Compound; System; Functional; Remark; Intensity-weighted harmonic frequency ΣI_iω_i/ΣI_i [cm-1]
Si(111) with each topmost Si atom capped by a single H; band of the antisymmetric C-H stretch of CH3 bonded to Si (6 modes per cell) at the reacting site after the step Si-H* + SiMe3(NMe2) → Si-SiMe3* + HNMe2, slab model with a cell area of 1.2 nm²; rev-vdW-DF2; the product may have lower forms; 3005